Computed values

r2SCAN meta-GGA predicts that Mo3Se4(10-11) (R-3, #148) (Se termination above Se and Mo) has a Se surface-atom displacement along the outward normal, referenced to the slab center of 0.00 angstrom.
r2SCAN meta-GGA predicts that the (0001) surface of NiCu (R-3m) (ending in Cu over Ni) has a Cu surface-atom displacement along the outward normal, referenced to the slab center of -0.01 angstrom.
r2SCAN meta-GGA gives alpha-Bi2Ti4O11(100) (a half layer of BiO termination above a half layer of O, a half layer of O, a half layer of BiO and Ti) an O surface-atom displacement along the outward normal, referenced to the slab center of -0.04 angstrom and a Bi surface-atom displacement along the outward normal, referenced to the slab center of -0.19 angstrom.
r2SCAN meta-GGA predicts that ordered Mg0.8Cd0.2S(001) (I-4m2, #119) (a half layer of Cd termination above S) has a Cd surface-atom displacement along the outward normal, referenced to the slab center of -1.15 angstrom.
r2SCAN meta-GGA predicts that H-LaBO3(10-1) (2 O termination above B) has an O surface-atom displacement along the outward normal, referenced to the slab center of -0.18 angstrom.
r²SCAN+rVV10 predicts that the (100) surface of BiSbS3 (Pnma) (ending in S over Sb) has a S surface-atom displacement along the outward normal, referenced to the slab center of 0.09 angstrom.
r2SCAN meta-GGA predicts that Mg2Au(100) (Pnma, #62) (Mg termination above Mg and Au) has a Mg surface-atom displacement along the outward normal, referenced to the slab center of -0.28 angstrom.
r2SCAN meta-GGA gives the (10-11) surface of GaAl3O6 (R-3) (ending in GaO over O) a Ga surface-atom displacement along the outward normal, referenced to the slab center of -0.25 angstrom and an O surface-atom displacement along the outward normal, referenced to the slab center of -0.02 angstrom.
r2SCAN meta-GGA gives BaGeF6(14-50) (R-3, #148) (F (out of BaGeF2) termination above a half layer of F, a half layer of F, BaGeF (out of BaGeF2) and 2 F) a F surface-atom displacement along the outward normal, referenced to the slab center of -0.04 angstrom.
r²SCAN+rVV10 predicts that MgNi2Bi4(001) (Cmcm, #63) (2 Bi termination above MgNi2) has a Bi surface-atom displacement along the outward normal, referenced to the slab center of 0.02 angstrom.
r²SCAN+rVV10 predicts that LaSb2(101) (Cmce, #64) (La termination above Sb) has a La surface-atom displacement along the outward normal, referenced to the slab center of -0.17 angstrom.
r2SCAN meta-GGA gives ZrCuSiAs-type LaMnAsO(100) (LaMnAsO termination above LaMnAsO) a La surface-atom displacement along the outward normal, referenced to the slab center of -0.20 angstrom, a Mn surface-atom displacement along the outward normal, referenced to the slab center of -0.21 angstrom, an As surface-atom displacement along the outward normal, referenced to the slab center of -0.04 angstrom and an O surface-atom displacement along the outward normal, referenced to the slab center of -0.07 angstrom.
r²SCAN+rVV10 predicts that CdIn4P4S(11-20) (R3m, #160) (CdIn4P4S termination above CdIn4P4S) has a P surface-atom displacement along the outward normal, referenced to the slab center of 0.25 angstrom, an In surface-atom displacement along the outward normal, referenced to the slab center of -0.43 angstrom, a Cd surface-atom displacement along the outward normal, referenced to the slab center of -0.47 angstrom and a S surface-atom displacement along the outward normal, referenced to the slab center of 0.04 angstrom.
r²SCAN+U+rVV10 gives C4H6Mn2O6(010) (P2_1/c, #14) (O (out of H2O) termination above 2 H (out of H2O), O, C, Mn, C, HO, HO, C, Mn, C, O, H2O, H2O and O) an O surface-atom displacement along the outward normal, referenced to the slab center of -0.81 angstrom.
r2SCAN meta-GGA gives MnIr5(001) (P2/m, #10) (2 Ir termination above MnIr) an Ir surface-atom displacement along the outward normal, referenced to the slab center of -0.07 angstrom.
r2SCAN meta-GGA gives Hf3Pd4P3(101) (Pnma, #62) (Pd (out of PdP) termination above Hf, Pd, P (out of PdP) and PdP) a Pd surface-atom displacement along the outward normal, referenced to the slab center of -0.35 angstrom.
r2SCAN meta-GGA gives Zr4AlC2(001) (Cmcm, #63) (a half layer of ZrAl termination above Zr) an Al surface-atom displacement along the outward normal, referenced to the slab center of -0.63 angstrom and a Zr surface-atom displacement along the outward normal, referenced to the slab center of -0.44 angstrom.
r2SCAN meta-GGA predicts that the (01-15) surface of delafossite AgScO2 (R-3m) (ending in half a plane of Ag over O) has an Ag surface-atom displacement along the outward normal, referenced to the slab center of -0.64 angstrom.
r2SCAN meta-GGA predicts that CoTi2S4(100) (C2/m, #12) (a half layer of Co termination above 2 S) has a Co surface-atom displacement along the outward normal, referenced to the slab center of -0.45 angstrom.
r2SCAN meta-GGA predicts that L12 ZrPt3(110) (Pm-3m, #221) (a half layer of ZrPt termination above 2 Pt) has a Zr surface-atom displacement along the outward normal, referenced to the slab center of -0.22 angstrom and a Pt surface-atom displacement along the outward normal, referenced to the slab center of -0.16 angstrom.
r2SCAN meta-GGA predicts that Li2Sm2Ge3(100) (Cmcm, #63) (Li2Sm2Ge3 termination above Li2Sm2Ge3) has a Li surface-atom displacement along the outward normal, referenced to the slab center of 0.26 angstrom and a Sm surface-atom displacement along the outward normal, referenced to the slab center of -0.16 angstrom.
r2SCAN meta-GGA predicts that AuSn(001) (Pnma, #62) (AuSn termination above AuSn) has an Au surface-atom displacement along the outward normal, referenced to the slab center of -0.11 angstrom and a Sn surface-atom displacement along the outward normal, referenced to the slab center of -0.12 angstrom.
r2SCAN meta-GGA gives Ti3TaN4(110) (Pm-3m, #221) (a half layer of Ti2N2 termination above TiTaN2) a Ti surface-atom displacement along the outward normal, referenced to the slab center of -0.26 angstrom and a N surface-atom displacement along the outward normal, referenced to the slab center of -0.05 angstrom.
r2SCAN meta-GGA predicts that the (110) surface of NaNpO2(CO3) (Pmn2_1, #31) (O termination above a half layer of Np2O4, C, O and O) has an O surface-atom displacement along the outward normal, referenced to the slab center of -0.02 angstrom.